DFT results

r²SCAN run on Zr2TiGe2 (space group P4/mbm), on the lattice of Zr2TiSi2 finished: mean distance to the closest neighbouring atom = 2.630 Å, mean Ge-site bond distance (CN = 9) = 2.727 Å
r²SCAN run on Ni3IrTi3Si5 (space group R3m), (0001)-plane biaxial strain: +2%, cell clamped out of plane finished: mean distance to the closest neighbouring atom = 2.406 Å, shortest Si–neighbor distance in the first coordination shell = 2.349 Å, maximum first-shell Si–neighbour separation r_max = 3.002 Å
r²SCAN run on La3RuGa (space group Fmmm), +4.5% shear strain between [001] and [100] finished: mean distance to the closest neighbouring atom = 2.874 Å, shortest Ru–neighbor distance in the first coordination shell = 2.940 Å, maximum first-shell Ru–neighbour separation r_max = 3.379 Å
GGA-PBEsol run on Nb2NaKO6 (space group Pmm2) (remark: doubtful) finished: mean distance to the closest neighbouring atom = 2.049 Å
r²SCAN run on Li4Y3Ge4 (space group Immm), using the Y3Cu4Ge4 cell parameters finished: mean distance to the closest neighbouring atom = 2.634 Å, mean Li-site bond distance (CN = 5) = 2.532 Å
r²SCAN run on In2Ga2PSb3 (space group P-4m2), on the lattice of In2Al2PSb3 finished: mean distance to the closest neighbouring atom = 2.646 Å, mean Ga-site bond distance (CN = 4) = 2.669 Å
GGA-PBEsol run on Al6Eu2CaGe6 (space group P-31m), (0001)-plane biaxial strain: -4.5%, cell clamped out of plane finished: mean distance to the closest neighbouring atom = 2.547 Å, shortest Al–neighbor distance in the first coordination shell = 2.453 Å, maximum first-shell Al–neighbour separation r_max = 2.589 Å
r2SCAN+rVV10 run on SnS (space group P21/m), (001)-plane biaxial strain: +2%, cell clamped out of plane finished: mean distance to the closest neighbouring atom = 2.628 Å, shortest Sn–neighbor distance in the first coordination shell = 2.628 Å, maximum first-shell Sn–neighbour separation r_max = 3.339 Å